Calculated properties

| crystal | space group | system | method | result |
|---|---|---|---|---|
| ZnK4P2 | R-3m, no. 166 | - | PET-OMat-S (machine-learned potential) | E_form -0.4 eV atom⁻¹ |
| PtIrTi2Si4 | Pm, no. 6 | +0.75% shear deformation between [010] and [100] | MACE-MPA-0 (machine-learned potential) | strain energy E_s 0.093 meV atom⁻¹; stress in shear 0.283 GPa |